[r2SCAN] orthorhombic Eu3SbO7 (Cmcm, No. 63), 151Eu Mössbauer resonance: mean IS (vs. EuF3) = 1.1 mm/s
[r2SCAN] orthorhombic Eu5(BO3)3Cl (C222_1, No. 20), 151Eu Mössbauer resonance: mean IS (vs. EuF3) = -13.2 mm/s
[r2SCAN] orthorhombic Eu2RhIrSn4 (Amm2, No. 38), 151Eu Mössbauer resonance: mean IS (vs. EuF3) = -8.9 mm/s
[r2SCAN+rVV10] triclinic EuGeS3 (P-1, No. 2), 151Eu Mössbauer resonance: mean IS (vs. EuF3) = -12.3 mm/s
[r2SCAN+rVV10] monoclinic KEu2I5 (P2_1/c, No. 14), 151Eu Mössbauer resonance: mean IS (vs. EuF3) = -14.2 mm/s
[r2SCAN] Eu2RhSbO7 (Imma), 151Eu Mössbauer spectrum: mean IS (vs. EuF3) = -1.5 mm/s
[r2SCAN] monoclinic Eu3VO5(OH)3 (P2_1/m, No. 11), 151Eu Mössbauer resonance: mean IS (vs. EuF3) = -3.1 mm/s
[r2SCAN] monoclinic Eu5Pd2 (C2/c, No. 15), 151Eu Mössbauer resonance: mean IS (vs. EuF3) = -4.9 mm/s